Simulation summary

r²SCAN predicts that NiGe2 [Cmce] (remark: +0.69 eV and +0.23 eV on other faces) has a difference in adsorption energies (N minus O) at the r²SCAN level of 0.585 eV.
r²SCAN predicts that hcp Hf (remark: −0.09 eV and +0.14 eV on other faces) has a difference in adsorption energies (N minus O) at the r²SCAN level of 0.581 eV.